First-principles data

MgAg (R-3m, rhombohedral) ((0001) biaxial strain, ε = -1.5%) was studied in LDA, where its lattice strain perpendicular to the (0001) planes equals 0.826 %.